First-principles data

formula & symmetry & case & theory & result & experiment \\
\hline
Mg$_2$YIn$_3$ & C2/m, No. 12 & zinc replacing indium (next to 4 In, 4 Mg and 4 Y), substituted fraction x = 1/18 & DFT-r2SCAN & lattice constant a 4.539 Å; lattice constant b 13.86 Å; lattice constant c 4.460 Å; mean distance from the doped site to its 12 nearest neighbours 3.210 Å; change in volume per atom -0.828 % & - \\
Sr$_3$CaO$_4$ & Cmmm, No. 65 & cadmium replacing calcium, substituted fraction x = 1/4 & DFT-HSE06 & lattice constant a 7.159 Å; lattice constant b 10.12 Å; lattice constant c 3.582 Å; mean distance from the doped site to its 6 nearest neighbours 2.503 Å; change in volume per atom -0.487 % & - \\
FeAl & Pm$\bar{3}$m, No. 221 & palladium replacing aluminum, substituted fraction x = 1/16 & DFT-PBEsol & lattice constant a 2.851 Å; mean distance from the doped site to its 8 nearest neighbours 2.494 Å; change in volume per atom 0.589 % & - \\
luzonite Cu$_3$AsS$_4$ & - & - & DFT-r2SCAN & lattice constant a 5.260 Å; lattice constant c 10.48 Å & a = 5.29, c = 10.465 Å (famatinite) \\